At the DFT-PBEsol level, PbSb2O6-type calcium metaantimonate (-4.5% biaxial strain in the (0001) plane) shows a lowest optical-branch frequency at the BZ center (negative for an imaginary mode) of 128.6 cm^-1, a Tr(κL)/3 at room temperature of 10.68 W/mK, a basal-plane (⊥ c) lattice thermal conductivity at room temperature of 12.62 W/mK, a c-axis lattice thermal conductivity at room temperature of 6.795 W/mK and an isotopically pure lattice thermal conductivity κ_pure at room temperature, averaged over x, y and z of 10.77 W/mK.
At the GFN1-xTB (tight binding) level, ordered In₀.₂Al₀.₈P [R3m, no. 160] (at 4.5 GPa) shows a V/N of 21.2 Å^3/atom.
At the DFT (LDA) level, Zr₂NiAg [Fm3̄m, no. 225] shows a formation enthalpy of -0.12 eV/atom.
According to PET-OMat-S (machine-learned potential), Cu₃Ti [Fm3̄m, no. 225] has a formation enthalpy of -0.07 eV/atom.
At the HSE06+D3(BJ) level, vulcanite copper monotelluride (+4.5% biaxial strain in the (001) plane, other dimensions held) (remark: without LO-TO splitting) shows a maximum zone-center phonon frequency (no LO-TO splitting) of 183 cm^-1.
According to MACE-MPA-0 (machine-learned potential), Cu5Ag3 [Amm2] has a V/N of 14.4 Å^3/atom.
According to N12, Y₃GaO₆ [Cmc2₁, no. 36] (at 4 GPa) has a V/N of 12.6 Å^3/atom.
According to DFT-r2SCAN, zinc blende magnesium selenide [F4̄3m, no. 216] (+2.4% biaxial strain in the (111) plane, other dimensions held) has a total energy per atom referenced to zero strain of 10.53 meV per atom and an average of the two in-plane principal stresses (tension taken as positive) of 2.592 GPa.